According to r2SCAN, FrNa2F3 [#139] has a CBM effective mass of 0.43 m0.